{"formula": "bare W(110)", "case": "reaction HfCl4 → HfCl3* + Cl* at a full inhibitor layer of butylphosphonic acid (bound by BuPO3H2 → PC4H10O3* + ½ H2; 5.4 per nm²), less one molecule per cell,, 1.48 nm² cell", "xc": "r²SCAN+rVV10", "remark": "not checked against measurements; the inhibitors move aside, over an unknown barrier; the reference layer relaxed to a lower form", "ΔE, separated reactants → adsorbed products [eV]": -0.83}
{"formula": "the reaction Ta(HBr)(NH2)* → Ta(NH2)* + HBr* on N-terminated ε-TaN(10-11)", "xc": "RPBE//rev-vdW-DF2", "remark": "this method puts whole depositions too far uphill", "reaction energy with each species adsorbed separately [eV]": 0.04}